First-principles data

With r²SCAN, we obtain for InMgSr2 [#225] an unscreened Drude plasma frequency ħω_p of 4.14 eV, a lowest plasmon energy of 9.89 eV, a −ε1/ε2 at 633 nm of 0.35, a percentage of solar radiation absorbed by an opaque slab of 38 %, a luminous transmittance T_lum for a 10 nm thin film of 28 % and an average interband ε₂ between 800 and 2500 nm of 22.
Calculations on BiO3Y [#62] with r2SCAN shifted to the HSE06 gap with spin–orbit coupling yield a long-wavelength limit of the optical refractive index n∞ of 2.26, an ε∞ of 5.13, a refractive index n (λ = 589 nm) of 2.36, a Δn(λ → ∞) of 0.089, a 589 nm birefringence of 0.101 and an Abbe number of 18.
Calculations on AgCaFeLaO6 [#7] with r2SCAN+U yield a critical temperature for antiferromagnetic order of 14 K, a mean-field ordering temperature of 28 K, a Weiss temperature θW of -41 K, a width of the magnon spectrum of 4.5 meV, a highest magnon speed of 3.5 km/s and a lowest magnon propagation speed of 0.72 km/s.
Calculations on BiGa(SeO3)3 [P212121] with r²SCAN yield a volume of 14.8 Å3/atom.